TaWS4 (space group P-6m2), Nb substituting for Ta, 1 in 4 by DFT (PBE) (remark: doubtful: it includes the strain energy of another functional's geometry) -> substitution energy 0.07 eV
Ba2Ca2Hf3TiO12 (space group P-4) by PBE+U (remark: doubtful) -> mean electron mass 0.93 electron masses
KLaFeTaO6 (space group P4mm) by r2SCAN meta-GGA (remark: not the ground state) -> density of states within about 0.4 eV of the Fermi level 0.103 states/eV per atom, spin polarisation near the Fermi level -30.97 %, largest spin moment on one atom 3.773 μB
(11-20)-oriented AlBN2 surface (space group P3m1), 8.6 Å thick by DFT-LDA (remark: doubtful: it includes the strain energy of another functional's geometry) -> surface energy 1.22 J/m²
(010)-oriented Nb2O5 surface (space group Pmmn), 13.0 Å thick by DFT (PBE) -> electron affinity 4.42 eV [measured: Nb2O5 (phase not stated): electron affinity 4.25 eV]
η-TiNi3 (space group P63/mmc), (0001) surface, 6.2 Å film by DFT (PBE) -> work function 4.93 eV
In2NP (space group P3m1) by PET-MAD-S 1.6 (machine-learned potential) -> volume 20.3 Å³ per atom
Fe2PCl (space group P4mm), sheet, 2-layer-thick film by DFT (PBE) -> density of states within about 0.2 eV of the Fermi level 0.652 states/eV per atom, spin polarisation near the Fermi level -16.87 %, largest spin moment on one atom 2.132 μB
MgSn4Se3Te2 (space group Cm) by DFT (PBE) -> volume 28.9 Å³ per atom
rock-salt ZnO (space group Fm-3m), (001) surface, 8.5 Å film by DFT (PBEsol) -> surface energy 0.76 J/m²
LaPt2GeSi, (010) film, ~11 Å slab cut parallel to {100} of the tetragonal parent structure, with Lu occupying the outermost La sites by r2SCAN+SOC -> density of states within about 0.2 eV of the Fermi level 0.443 states/eV per atom
(11-20)-oriented CoNiAsSb surface (space group P3m1), 7.4 Å thick by DFT (PBEsol) -> theoretical band gap 0.00 eV
(110)-oriented TiWSi4 surface (space group F222), 8.2 Å thick by rev-vdW-DF2 (remark: doubtful: it includes the strain energy of another functional's geometry) -> surface energy 2.59 J/m²
(111)-oriented Cu3Au-type La3In surface, 14.7 Å thick by DFT (PBEsol) -> work function 2.48 eV
CdGe3S4 (space group R3m) by r2SCAN meta-GGA (remark: doubtful: it includes the strain energy of another functional's geometry) -> energy of mixing from GeS and CdS in the R3m structure -9.347 meV/atom
RbBr, (001) film, about 10 Å thick, with Cs for the outermost Rb by HSE06 hybrid DFT -> ionization potential 6.25 eV